DFT results

With dielectric-dependent PBE0, we obtain for the a-Nb2O5–InGaAs2 interface (remark: a learned potential made the glass; this method failed its lab check) a calculated Eg,ins of 5.268 eV.